Computed values

1. capacitor at V = 0 (film: wurtzite ZnO (0001), both electrodes: TiC (111) with Ti termination), 8 cation planes thick, rock-salt TiC strained to fit the film, single domain, at the interface that the polarization points toward: r²SCAN+rVV10 (remark: not checked against measurements; the electrode is strained by up to 5.7%; an interface reacted; the film reconstructed here) distance from the film's outermost cations to the electrode's first plane 3.01 Å, buckling of the electrode's first plane 0.00 Å, Bader charge of the nearer half of the electrode 10.48 e/nm², mean Bader charge of the film's outermost O -1.31 e, greatest height of the film's O beyond its outermost cations 1.94 Å
2. capacitor at V = 0 (film: wurtzite Al₀.₆₇Sc₀.₃₃N (0001), both electrodes: TiN (111) with Ti termination), 8 cation planes thick, ordered alloy with zigzag chains of the rarer cation, rock-salt TiN strained to fit the film, abrupt single-domain model, with W in place of the metal of the electrode's first plane at its top interface, polarized toward the top interface, at the interface that the polarization points away from: r²SCAN+rVV10 (remark: not checked against measurements; the electrode is strained by up to 5.6%; an electrode reconstructed) distance from the film's outermost cations to the electrode's first plane 2.45 Å, buckling of the electrode's first plane 0.07 Å, Bader charge of the nearer half of the electrode 5.89 e/nm², mean Bader charge of the film's outermost N -2.18 e, greatest height of the film's N beyond its outermost cations 0.87 Å
3. a shorted capacitor of polar (Pca21) Hf0.5Zr0.5O2 (001) between Ta-ended TaN(111) electrodes, 8 cation planes thick, ordered alloy, rock-salt TaN strained to fit the film, abrupt single-domain model, polarization counted from cubic fluorite, with 1/2 F added for each outermost cation at its top interface, polarized away from the top interface, at the interface that the polarization points toward: r²SCAN+rVV10 (remark: not checked against measurements; an electrode reconstructed) distance from the film's outermost cations to the electrode's first plane 2.56 Å, buckling of the electrode's first plane 0.40 Å, Bader charge of the nearer half of the electrode 1.47 e/nm², mean Bader charge of the film's outermost O -1.32 e, greatest height of the film's O beyond its outermost cations 1.04 Å
4. a shorted capacitor of polar (Pca21) Hf0.5Zr0.5O2 (001) on Ti-ended TiN(111) and under Mo(110), 8 cation planes thick, ordered alloy, rock-salt TiN and bcc Mo strained to fit the film, abrupt single-domain model, polarization counted from cubic fluorite, polarized away from the top interface, at the interface that the polarization points toward: r²SCAN+rVV10 (remark: not checked against measurements; the film became distorted at an interface; the film reconstructed here) distance from the film's outermost cations to the electrode's first plane 2.64 Å, buckling of the electrode's first plane 0.19 Å, Bader charge of the nearer half of the electrode 5.90 e/nm², mean Bader charge of the film's outermost O -1.42 e, greatest height of the film's O beyond its outermost cations 1.56 Å
5. a shorted capacitor of polar (Pca21) Hf0.5Zr0.5O2 (001) between Ti-ended TiN(111) electrodes, 8 cation planes thick, ordered alloy, rock-salt TiN strained to fit the film, single domain, polarization counted from cubic fluorite, with Ga in place of all the outermost cations and 1/2 O removed for each outermost cation at its top interface, polarized away from the top interface, at the interface that the polarization points toward: r²SCAN+rVV10 (remark: not checked against measurements; an interface reacted; the film became distorted at an interface; the film reconstructed here) distance from the film's outermost cations to the electrode's first plane 2.66 Å, buckling of the electrode's first plane 0.17 Å, Bader charge of the nearer half of the electrode 6.00 e/nm², mean Bader charge of the film's outermost O -1.42 e, greatest height of the film's O beyond its outermost cations 1.57 Å
6. (0001)-oriented wurtzite Al₀.₆₇Sc₀.₃₃N between shorted (110)-oriented molybdenum electrodes, 8 cation planes thick, ordered alloy with zigzag chains of the rarer cation, bcc Mo strained to fit the film, abrupt single-domain model, with 1 N removed and 1 O added for each outermost cation at its top interface, polarized toward the top interface, at the interface that the polarization points away from: r²SCAN+rVV10 (remark: not checked against measurements) distance from the film's outermost cations to the electrode's first plane 2.55 Å, buckling of the electrode's first plane 0.29 Å, Bader charge of the nearer half of the electrode 3.20 e/nm², mean Bader charge of the film's outermost N -2.02 e, greatest height of the film's N beyond its outermost cations 0.86 Å
7. IrO₂/o-Hf₀.₅Zr₀.₅O₂/IrO₂ stack in short circuit ((001)-oriented Pca2_1 film, O-terminated (100) electrodes), 8 cation planes thick, ordered alloy, rutile IrO2 strained to fit the film, abrupt single-domain model, polarization counted from cubic fluorite, with 1 O removed for each outermost cation at its top interface, polarized away from the top interface, at the interface that the polarization points away from: r²SCAN+rVV10 (remark: not checked against measurements; an electrode reconstructed) distance from the film's outermost cations to the electrode's first plane 1.33 Å, buckling of the electrode's first plane 0.45 Å, Bader charge of the nearer half of the electrode -7.38 e/nm²
8. a shorted capacitor of wurtzite AlN (0001) between TaC(110) electrodes, 8 cation planes thick, rock-salt TaC strained to fit the film, abrupt single-domain model, at the interface that the polarization points toward: r²SCAN+rVV10 (remark: not checked against measurements; an electrode reconstructed) distance from the film's outermost cations to the electrode's first plane 2.23 Å, buckling of the electrode's first plane 0.40 Å, Bader charge of the nearer half of the electrode -5.18 e/nm², mean Bader charge of the film's outermost N -2.38 e, greatest height of the film's N beyond its outermost cations -0.42 Å
9. capacitor at V = 0 (film: wurtzite GaN (0001), both electrodes: VN (111) with V termination), 8 cation planes thick, rock-salt VN strained to fit the film, single domain, at the interface that the polarization points away from: r²SCAN+rVV10 (remark: not checked against measurements; an interface reacted) distance from the film's outermost cations to the electrode's first plane 2.32 Å, buckling of the electrode's first plane 0.18 Å, Bader charge of the nearer half of the electrode 9.26 e/nm², mean Bader charge of the film's outermost N -1.57 e, greatest height of the film's N beyond its outermost cations 1.16 Å
10. a shorted capacitor of polar (Pca21) Hf0.5Zr0.5O2 (001) between O-ended RuO2(100) electrodes, 8 cation planes thick, ordered alloy, rutile RuO2 strained to fit the film, abrupt single-domain model, polarization counted from cubic fluorite, with 1 O removed for each outermost cation at its top interface, polarized away from the top interface, at the interface that the polarization points toward: r²SCAN+rVV10 (remark: not checked against measurements; an electrode reconstructed; the film reconstructed here) distance from the film's outermost cations to the electrode's first plane 1.44 Å, buckling of the electrode's first plane 0.54 Å, Bader charge of the nearer half of the electrode -2.72 e/nm², mean Bader charge of the film's outermost O -1.16 e, greatest height of the film's O beyond its outermost cations 1.22 Å
11. ferroelectric Pca2_1 ZrO₂(001) film sandwiched between W(110) electrodes under short-circuit conditions, 8 cation planes thick, bcc W strained to fit the film, abrupt single-domain model, polarization counted from cubic fluorite, with 1 O removed for each outermost cation at its top interface, polarized away from the top interface, at the interface that the polarization points away from: r²SCAN+rVV10 (remark: not checked against measurements) distance from the film's outermost cations to the electrode's first plane 2.62 Å, buckling of the electrode's first plane 0.13 Å, Bader charge of the nearer half of the electrode -3.72 e/nm²
12. a shorted capacitor of wurtzite Al0.67Sc0.33N (0001) between Pt(111) electrodes, 8 cation planes thick, ordered alloy with zigzag chains of the rarer cation, fcc Pt strained to fit the film, single domain, with 1/3 O added for each outermost cation at its top interface, polarized toward the top interface, at the interface that the polarization points toward: r²SCAN+rVV10 (remark: not checked against measurements; an interface reacted) distance from the film's outermost cations to the electrode's first plane 2.58 Å, buckling of the electrode's first plane 0.14 Å, Bader charge of the nearer half of the electrode -2.75 e/nm², mean Bader charge of the film's outermost N -1.82 e, mean Bader charge of the film's outermost O -1.69 e, greatest height of the film's N beyond its outermost cations 1.58 Å
13. ferroelectric Pca2_1 ZrO₂(001) film sandwiched between Mo(110) electrodes under short-circuit conditions, 8 cation planes thick, bcc Mo strained to fit the film, abrupt single-domain model, polarization counted from cubic fluorite, with 1/2 F added for each outermost cation at its top interface, polarized away from the top interface, at the interface that the polarization points toward: r²SCAN+rVV10 (remark: not checked against measurements; the film reconstructed here) distance from the film's outermost cations to the electrode's first plane 2.55 Å, buckling of the electrode's first plane 0.40 Å, Bader charge of the nearer half of the electrode 0.56 e/nm², mean Bader charge of the film's outermost O -1.26 e, greatest height of the film's O beyond its outermost cations 1.25 Å
14. a shorted capacitor of wurtzite Al0.67Sc0.33N (0001) between W(110) electrodes, 8 cation planes thick, ordered alloy with zigzag chains of the rarer cation, bcc W strained to fit the film, abrupt single-domain model, with 1/3 N added for each outermost cation at its top interface, polarized away from the top interface, at the interface that the polarization points away from: r²SCAN+rVV10 (remark: not checked against measurements) distance from the film's outermost cations to the electrode's first plane 2.72 Å, buckling of the electrode's first plane 0.82 Å, Bader charge of the nearer half of the electrode 7.83 e/nm², mean Bader charge of the film's outermost N -1.85 e, greatest height of the film's N beyond its outermost cations 2.80 Å
15. short-circuited Pt/o-Hf₀.₅Zr₀.₅O₂/Pt heterostructure (polar Pca2_1 phase, all layers (111)-oriented), film 8 cation planes thick, ordered alloying, fcc Pt at the film's in-plane lattice constant, sharp monodomain, cubic fluorite reference for P, at the film–Pt interface P points away from: r²SCAN+rVV10 (remark: not checked against measurements; an electrode reconstructed) distance from the film's outermost cations to the electrode's first plane 3.01 Å, buckling of the electrode's first plane 0.18 Å, Bader charge of the nearer half of the electrode 0.44 e/nm², mean Bader charge of the film's outermost O -1.21 e, greatest height of the film's O beyond its outermost cations 1.09 Å
16. capacitor at V = 0 (film: wurtzite Ga₀.₆₇Sc₀.₃₃N (0001), both electrodes: NiAl (001) with Ni termination), 8 cation planes thick, ordered alloy with zigzag chains of the rarer cation, CsCl-type NiAl strained to fit the film, abrupt single-domain model, at the interface that the polarization points toward: r²SCAN+rVV10 (remark: not checked against measurements) distance from the film's outermost cations to the electrode's first plane 1.93 Å, buckling of the electrode's first plane 0.31 Å, Bader charge of the nearer half of the electrode -2.16 e/nm², mean Bader charge of the film's outermost N -1.64 e, greatest height of the film's N beyond its outermost cations -0.39 Å
17. ferroelectric Pca2_1 ZrO₂(001) film sandwiched between Hf(0001) electrodes under short-circuit conditions, 8 cation planes thick, hcp Hf strained to fit the film, abrupt single-domain model, polarization counted from cubic fluorite, at the interface that the polarization points away from: r²SCAN+rVV10 (remark: not checked against measurements) distance from the film's outermost cations to the electrode's first plane 2.89 Å, buckling of the electrode's first plane 0.32 Å, Bader charge of the nearer half of the electrode 5.70 e/nm², mean Bader charge of the film's outermost O -1.40 e, greatest height of the film's O beyond its outermost cations 1.71 Å
18. capacitor at V = 0 (film: wurtzite Ga₀.₆₇Sc₀.₃₃N (0001), both electrodes: CoSi₂ (111) with Si termination), 8 cation planes thick, ordered alloy with zigzag chains of the rarer cation, fluorite-type CoSi2 strained to fit the film, abrupt single-domain model, at the interface that the polarization points away from: r²SCAN+rVV10 (remark: not checked against measurements) distance from the film's outermost cations to the electrode's first plane 2.33 Å, buckling of the electrode's first plane 0.13 Å, Bader charge of the nearer half of the electrode 5.33 e/nm², mean Bader charge of the film's outermost N -1.78 e, greatest height of the film's N beyond its outermost cations 0.83 Å
19. a shorted capacitor of tetragonal (P4mm) PbZr0.5Ti0.5O3 (001) between Ir(001) electrodes, 16 cation planes thick, ending in (Zr,Ti)O2 below and PbO above, ordered alloy, fcc Ir strained to fit the film, abrupt single-domain model, polarized away from the top interface, at the interface that the polarization points toward: r²SCAN+rVV10 (remark: not checked against measurements) distance from the film's outermost cations to the electrode's first plane 1.99 Å, buckling of the electrode's first plane 0.19 Å, Bader charge of the nearer half of the electrode -1.56 e/nm², mean Bader charge of the film's outermost O -1.21 e, greatest height of the film's O beyond its outermost cations -0.16 Å
20. (0001)-oriented wurtzite Ga₀.₆₇Sc₀.₃₃N between shorted (111)-oriented gold electrodes, 8 cation planes, ordered, zigzag minority-cation chains, fcc Au matched to film, abrupt, single domain, P-head interface: r²SCAN+rVV10 (remark: not checked against measurements) distance from the film's outermost cations to the electrode's first plane 2.47 Å, buckling of the electrode's first plane 0.06 Å, Bader charge of the nearer half of the electrode -3.42 e/nm², mean Bader charge of the film's outermost N -1.64 e, greatest height of the film's N beyond its outermost cations -0.61 Å
21. a shorted capacitor of polar (Pca21) Hf0.5Zr0.5O2 (001) between Mo(110) electrodes, 8 cation planes thick, ordered alloy, bcc Mo strained to fit the film, single domain, polarization counted from cubic fluorite, with Sn in place of all the outermost cations at its top interface, polarized toward the top interface, at the interface that the polarization points away from: r²SCAN+rVV10 (remark: not checked against measurements; an interface reacted) distance from the film's outermost cations to the electrode's first plane 2.79 Å, buckling of the electrode's first plane 0.27 Å, Bader charge of the nearer half of the electrode 3.10 e/nm², mean Bader charge of the film's outermost O -1.25 e, greatest height of the film's O beyond its outermost cations 1.48 Å
22. a shorted capacitor of polar (Pca21) ZrO2 (111) between Re(0001) electrodes, 6 cation planes thick, hcp Re strained to fit the film, abrupt single-domain model, polarization counted from cubic fluorite, at the interface that the polarization points toward: r²SCAN+rVV10 (remark: not checked against measurements) distance from the film's outermost cations to the electrode's first plane 2.71 Å, buckling of the electrode's first plane 0.20 Å, Bader charge of the nearer half of the electrode 0.28 e/nm², mean Bader charge of the film's outermost O -1.29 e, greatest height of the film's O beyond its outermost cations 1.07 Å
23. capacitor at V = 0 (film: wurtzite Zn₀.₆₇Mg₀.₃₃O (0001), both electrodes: ZrN (111) with N termination), thickness: 8 cation planes, alloy ordering: zigzag chains of the minority cation, electrodes: B1 ZrN strained to the film, model: abrupt, single-domain, interface: the one P points away from: r²SCAN+rVV10 (remark: not checked against measurements; an electrode reconstructed) distance from the film's outermost cations to the electrode's first plane 3.12 Å, buckling of the electrode's first plane 0.04 Å, Bader charge of the nearer half of the electrode 3.62 e/nm², mean Bader charge of the film's outermost O -1.40 e, greatest height of the film's O beyond its outermost cations 0.59 Å
24. short-circuited Cr(001)/PbTiO₃(001)/Cr(001) capacitor with a tetragonal P4mm film, 16 cation planes thick, ending in TiO2 below and PbO above, bcc Cr strained to fit the film, abrupt single-domain model, polarized toward the top interface, at the interface that the polarization points away from: r²SCAN+rVV10 (remark: not checked against measurements) distance from the film's outermost cations to the electrode's first plane 2.20 Å, buckling of the electrode's first plane 0.00 Å, Bader charge of the nearer half of the electrode 4.11 e/nm², mean Bader charge of the film's outermost O -1.23 e, greatest height of the film's O beyond its outermost cations 0.33 Å
25. a shorted capacitor of tetragonal (P4mm) PbZr0.5Ti0.5O3 (001) between Pt(001) electrodes, 16 cation planes thick, ending in (Zr,Ti)O2 below and PbO above, ordered alloy, fcc Pt strained to fit the film, abrupt single-domain model, polarized toward the top interface, at the interface that the polarization points toward: r²SCAN+rVV10 (remark: not checked against measurements) distance from the film's outermost cations to the electrode's first plane 2.65 Å, buckling of the electrode's first plane 0.01 Å, Bader charge of the nearer half of the electrode -1.92 e/nm², mean Bader charge of the film's outermost O -1.20 e, greatest height of the film's O beyond its outermost cations -0.46 Å